Computed values

We ran DFT-r2SCAN on LaMg2Ni9 in R-3m and found that its total magnetic moment per atom is 0.27 Bohr magnetons per atom. When ScInHfSe4 in P21/m is calculated with r2SCAN+rVV10, the total magnetic moment per atom is 0.00 Bohr magnetons per atom. We ran r2SCAN+U on Fe13O20 in I41/a and found that its total magnetic moment per atom is 0.42 Bohr magnetons per atom. We ran DFT-r2SCAN on MgHfO3 in R-3, no. 148 and found that its total magnetic moment per atom is 0.00 Bohr magnetons per atom. When Cr5B4 in P42/mmc is calculated with DFT-r2SCAN (remark: the magnetic order is undecided), the total magnetic moment per atom is 0.08 Bohr magnetons per atom. We ran r2SCAN+rVV10 on Al13AsP10Se3 in P3 and found that its total magnetic moment per atom is 0.00 Bohr magnetons per atom. We ran DFT-r2SCAN on Ta4InB4 in Cmcm, no. 63 and found that its total magnetic moment per atom is 0.00 Bohr magnetons per atom. We ran DFT-r2SCAN on ZrTa2 in P63/mmc, no. 194 and found that its total magnetic moment per atom is 0.00 Bohr magnetons per atom. When MoO3 in P63cm, no. 185 is calculated with r2SCAN+U, the total magnetic moment per atom is 0.00 Bohr magnetons per atom. When SrCa2Sn3Te6 in P-3m1 is calculated with HSE06+D3, the total magnetic moment per atom is 0.00 Bohr magnetons per atom. We ran DFT-r2SCAN on RhPd3ZnIn3 in R-3m, no. 166 and found that its total magnetic moment per atom is 0.00 Bohr magnetons per atom. When NaSr3Hf2Ta3N10 in C2, no. 5 is calculated with DFT-r2SCAN, the total magnetic moment per atom is 0.00 Bohr magnetons per atom.